Formula & Symmetry & Theory & Result \\
\hline
AlPSeS3 & P1 & r2SCAN & bandgap pressure coefficient αP -116 meV/GPa; computed dE_g/d ln V 2.84 eV; computed hydrostatic deformation potential of the lowest direct gap (dE/d ln V) 0.52 eV; hydrostatic bulk modulus 24.4 GPa \\
EuPuF6 & Fm-3m & r2SCAN & Pu–F nearest-neighbor distance 2.23 Å; Eu–F nearest-neighbor distance 2.32 Å \\